Simulation summary

gaseous SiHMe2Cl, name: chlorodimethylsilane | PBE0-D3(BJ)//ωB97X-D3(BJ) (remark: not checked against measurements) | vertical ionization energy: 10.52 eV | adiabatic ionization energy: 9.94 eV
*SiCl$_2$N(CH$_3$)$_2$ → *N(CH$_3$)$_2$ + *SiCl$_2$ on the Si-terminated (112) facet of tetragonal-phase MoSi$_2$ | rev-vdW-DF2 (remark: this method missed its lab check) | activation barrier from the adsorbed reactant: 0.39 eV
gaseous SeOF3, name: trifluorooxoselenium | CCSD(T)//ωB97X-D3(BJ) | adiabatic electron affinity: 5.16 eV
wurtzite GaN with Y on 8.33% of the cation sites, (0001) film at -3% biaxial strain, one quasi-random Ga44Y4N48 cell, single domain | PBEsol (remark: not checked against measurements) | piezoelectric constant e33: 0.55 C/m² | piezoelectric constant e31: -0.71 C/m² | piezoelectric constant e15: -0.50 C/m² | piezoelectric constant e31,f of a clamped film: -0.89 C/m²
interstitial O in amorphous In-Ga-O with an In/Ga atomic ratio of 1/5, Fermi level at the conduction band edge, relative to ½O$_2$ | HSE06 (remark: a learned potential made the glass; not checked against measurements, and a related check on crystals missed) | standard deviation over sites of the formation energy (charge 0): 0.14 eV | standard deviation over sites of the formation energy (charge -2): 0.42 eV
amorphous HfO$_2$ with 6.7×10¹⁴ OH/cm², H2O adsorbed on a full inhibitor layer of methoxytrimethylsilane (bound by SiMe3(OMe) + H* → SiC3H9* + CH4O; 2.5 per nm²), 1.19 nm² surface unit cell | transition-state theory on optB88-vdW//r2SCAN+rVV10 (remark: r2SCAN+rVV10 missed its lab check on layers' densities and losses; one patch of a glass that a learned potential made) | Arrhenius activation energy of molecular desorption (250 °C): 0.84 eV | log10 of the rate constant of molecular desorption in s⁻¹ (150 °C): 6.5 | log10 of the rate constant of molecular desorption in s⁻¹ (250 °C): 8.4 | log10 of the rate constant of molecular desorption in s⁻¹ (350 °C): 9.7 | log10 of the rate constant of molecular desorption in s⁻¹ (450 °C): 10.6
sapphire (alumina), nitrogen-nitrogen pair (N$_{O}$–N$_{O}$), minimum-energy configuration at every charge state | HSE06 (remark: not checked against measurements) | relaxation volume (charge +2, Fermi level at the valence band top): 8.2 Å³ | relaxation volume (charge +2, Fermi level at the conduction band bottom): 24.7 Å³
gaseous ZnEt(tBu), name: (tert-butyl)(ethyl)zinc | ωB97M-V//ωB97X-D3(BJ) | change in the cation's energy on relaxing from the neutral's geometry: -0.54 eV
NH$_3$-mediated Si–O bond hydrolysis in SiF$_3$–OSi(OH)$_3$ (SiO$_2$ cluster model) in water, microsolvated by 3 extra waters, 1 mol/L etchant, associative route | LC-ωPBE-D3(BJ)/SMD//B3LYP-D4 (remark: this method missed its lab check) | Gibbs energy of the third intermediate relative to the separated reactants (adduct, 25 °C): -27.4 kJ/mol | Gibbs energy of the fourth transition state relative to the separated reactants (3 H transfers, 25 °C): 7.0 kJ/mol | Gibbs energy of the fourth intermediate relative to the separated reactants (adduct, 25 °C): -0.1 kJ/mol | Gibbs energy of the fifth transition state relative to the separated reactants (Si-O breaks, 25 °C): 8.7 kJ/mol | Gibbs energy of the product complex relative to the separated reactants (25 °C): -45.2 kJ/mol
the gas-phase dissociative ionization e⁻ + MoO2Cl2(OH2) → MoO2Cl2 + H2O⁺ + 2 e⁻ | r2SCAN-D4//ωB97X-D3(BJ) (remark: not checked against measurements) | thermochemical threshold energy at 0 K: 12.68 eV
HCN* decomposition to CN* + H* on the Si termination of C49-TiSi$_2$(021) in the a < c < b cell setting | harmonic transition-state theory on r2SCAN+rVV10//rev-vdW-DF2 (remark: the same calculation in rev-vdW-DF2 missed its lab check on barriers) | log10 of the forward rate constant in s⁻¹ (200 °C): 3.6 | log10 of the forward rate constant in s⁻¹ (300 °C): 5.3 | log10 of the forward rate constant in s⁻¹ (400 °C): 6.5 | log10 of the backward rate constant in s⁻¹ (300 °C, per site at unit coverages): 7.0 | log10 of the reaction probability per collision from the gas (300 °C): 0.0
neutral loss of CO on electron ionization of gaseous IrCl(CO)$_3$ (products: IrCl(CO)$_2$⁺ + CO + 2 e⁻) | CCSD(T)//ωB97X-D3(BJ) (remark: not checked against measurements) | thermochemical threshold energy at 0 K: 10.93 eV